Computed values

* GaNi<sub>2</sub>IrB [P4/mmm]: PET-OMat-S (machine-learned potential) elastic stiffness coefficient c<sub>44</sub> 22.74 GPa, Poisson's ratio from the Hill-averaged bulk and shear moduli 0.380
* AlAgTi [P6<sub>3</sub>/mmc]: EAM (force field) (remark: doubtful: it relaxed to a cell whose proportions differ from the given one's by over 8%) elastic stiffness coefficient c<sub>44</sub> 12.77 GPa, Poisson's ratio from the Hill-averaged bulk and shear moduli 0.383, longitudinal wave velocity of the polycrystalline aggregate 4.821 km/s, transverse wave speed c<sub>T</sub> in a polycrystalline solid 2.103 km/s, Debye temperature Θ<sub>D</sub> from the average sound velocity 269.8 K
* Al<sub>2</sub>Mg<sub>2</sub>S<sub>3</sub>Te<sub>2</sub> [P-3m1]: MACE-MPA-0+D3(BJ) (machine-learned potential) elastic stiffness coefficient c<sub>44</sub> 10.72 GPa, Poisson's ratio from the Hill-averaged bulk and shear moduli 0.294
* WHf<sub>2</sub>Se<sub>4</sub>Te<sub>2</sub> [P3m1]: rVV10 elastic stiffness coefficient c<sub>44</sub> 14.07 GPa, Poisson's ratio from the Hill-averaged bulk and shear moduli 0.233
* CrBa<sub>2</sub>O<sub>4</sub> [I4/mmm]: SevenNet-l3i5 (machine-learned potential) elastic stiffness coefficient c<sub>44</sub> 36.87 GPa, Poisson's ratio from the Hill-averaged bulk and shear moduli 0.303, longitudinal wave velocity of the polycrystalline aggregate 4.519 km/s, transverse wave speed c<sub>T</sub> in a polycrystalline solid 2.402 km/s, Debye temperature Θ<sub>D</sub> from the average sound velocity 319.3 K
* AlGa<sub>2</sub>NP<sub>2</sub> [I-4m2]: PET-OMAD-S (machine-learned potential) elastic stiffness coefficient c<sub>44</sub> 66.11 GPa, Poisson's ratio from the Hill-averaged bulk and shear moduli 0.288, empirical-model Hv 7.692 GPa, longitudinal wave velocity of the polycrystalline aggregate 6.567 km/s, transverse wave speed c<sub>T</sub> in a polycrystalline solid 3.586 km/s, Debye temperature Θ<sub>D</sub> from the average sound velocity 463.6 K
* WK<sub>3</sub>O<sub>3</sub>F<sub>3</sub> [R3]: CHGNet 0.3.0 (machine-learned potential) elastic stiffness coefficient c<sub>44</sub> 13.87 GPa, Poisson's ratio from the Hill-averaged bulk and shear moduli 0.310, longitudinal wave velocity of the polycrystalline aggregate 3.219 km/s, transverse wave speed c<sub>T</sub> in a polycrystalline solid 1.689 km/s, Debye temperature Θ<sub>D</sub> from the average sound velocity 213.9 K
* InLaTe2 [R3m]: MACE-MPA-0 (machine-learned potential) elastic stiffness coefficient c<sub>44</sub> 9.35 GPa, Poisson's ratio from the Hill-averaged bulk and shear moduli 0.281, longitudinal wave velocity of the polycrystalline aggregate 2.641 km/s, transverse wave speed c<sub>T</sub> in a polycrystalline solid 1.458 km/s, Debye temperature Θ<sub>D</sub> from the average sound velocity 143.6 K
* Sc<sub>3</sub>Sb<sub>2</sub> [R-3m]: PET-OMAD-S (machine-learned potential) elastic stiffness coefficient c<sub>44</sub> 42.48 GPa, Poisson's ratio from the Hill-averaged bulk and shear moduli 0.240, longitudinal wave velocity of the polycrystalline aggregate 4.413 km/s, transverse wave speed c<sub>T</sub> in a polycrystalline solid 2.581 km/s, Debye temperature Θ<sub>D</sub> from the average sound velocity 292.6 K
* Ru<sub>2</sub>TbB<sub>2</sub> [I4/mmm]: MACE-MPA-0 (machine-learned potential) elastic stiffness coefficient c<sub>44</sub> 23.33 GPa, Poisson's ratio from the Hill-averaged bulk and shear moduli 0.245, longitudinal wave velocity of the polycrystalline aggregate 4.233 km/s, transverse wave speed c<sub>T</sub> in a polycrystalline solid 2.461 km/s, Debye temperature Θ<sub>D</sub> from the average sound velocity 328.5 K
* TiSiO4 [I41/amd]: PET-OMAD-S (machine-learned potential) elastic stiffness coefficient c<sub>44</sub> 106.5 GPa, maximum phonon frequency at Γ (simulation cell) 1004 cm-1, Poisson's ratio from the Hill-averaged bulk and shear moduli 0.304, longitudinal wave velocity of the polycrystalline aggregate 9.549 km/s, transverse wave speed c<sub>T</sub> in a polycrystalline solid 5.067 km/s, Debye temperature Θ<sub>D</sub> from the average sound velocity 791.2 K
* MoMn<sub>2</sub> [I4/mmm]: PET-OMat-S (machine-learned potential) elastic stiffness coefficient c<sub>44</sub> 60.23 GPa, Poisson's ratio from the Hill-averaged bulk and shear moduli 0.351, longitudinal wave velocity of the polycrystalline aggregate 5.196 km/s, transverse wave speed c<sub>T</sub> in a polycrystalline solid 2.489 km/s, Debye temperature Θ<sub>D</sub> from the average sound velocity 354.8 K
* ZnCu<sub>2</sub>Br<sub>4</sub> [I-42m]: MACE-MPA-0+D3(BJ) (machine-learned potential) elastic stiffness coefficient c<sub>44</sub> 17.32 GPa, Poisson's ratio from the Hill-averaged bulk and shear moduli 0.309, longitudinal wave velocity of the polycrystalline aggregate 2.721 km/s, transverse wave speed c<sub>T</sub> in a polycrystalline solid 1.431 km/s, Debye temperature Θ<sub>D</sub> from the average sound velocity 163.4 K
* TiPd2Cu [I4/mmm]: PET-OMat-S (machine-learned potential) elastic stiffness coefficient c<sub>44</sub> 92.17 GPa, Poisson's ratio from the Hill-averaged bulk and shear moduli 0.307, longitudinal wave velocity of the polycrystalline aggregate 5.179 km/s, transverse wave speed c<sub>T</sub> in a polycrystalline solid 2.734 km/s, Debye temperature Θ<sub>D</sub> from the average sound velocity 374.0 K
* Mn<sub>3</sub>MoGe<sub>2</sub>C<sub>2</sub> [P3m1]: SevenNet-l3i5 (machine-learned potential) elastic stiffness coefficient c<sub>44</sub> 56.42 GPa, Poisson's ratio from the Hill-averaged bulk and shear moduli 0.378, longitudinal wave velocity of the polycrystalline aggregate 5.445 km/s, transverse wave speed c<sub>T</sub> in a polycrystalline solid 2.413 km/s, Debye temperature Θ<sub>D</sub> from the average sound velocity 357.7 K
* IrMoTaTi [F-43m]: DFT (PBEsol) elastic stiffness coefficient c<sub>44</sub> 102.3 GPa, isotropically averaged Drude plasma energy 4.011 eV, orientation-averaged ρλ product 18.75 10⁻¹⁶ Ω m², Poisson's ratio from the Hill-averaged bulk and shear moduli 0.292, longitudinal wave velocity of the polycrystalline aggregate 5.470 km/s, transverse wave speed c<sub>T</sub> in a polycrystalline solid 2.966 km/s